DFT results

## RbCuO [I4/mmm], (110) surface plane, terminated by 2 Rb, with CuO2 beneath
r2SCAN meta-GGA results
surface energy γ: 0.25 J m⁻²

## kappa-phase Hf9Mo4Si, (0001) surface plane, terminated by a half layer of Mo, with 3 Hf beneath
r2SCAN meta-GGA results
surface energy γ: 2.55 J m⁻²

## Ba3MnSn2O9 [P-3m1], (0001) surface plane, terminated by a half layer of Mn, with BaO3 beneath
r2SCAN+U results
surface energy γ: 1.57 J m⁻²

## MnCoGa2 [P4/mmm], (100) surface plane, terminated by a half layer of Ga, with MnCo beneath
r2SCAN meta-GGA results
surface energy γ: 1.76 J m⁻²